{"formula": "IrPtP4 (iridium platinum phosphide)", "sg": "No. 14", "case": "(100) surface", "xc": "r2SCAN", "surface energy per unit area [J/m2]": 1.5}
{"formula": "Sc3Al5O12 (scandium aluminum oxide)", "sg": "No. 230", "xc": "HSE06", "formation energy from the elements [eV per atom]": -3.3}